crystal; symmetry; theory; enthalpy of formation [eV atom⁻¹]
Zr3Si5C8; No. 156; PET-OMAD-S (machine-learned potential); 0.0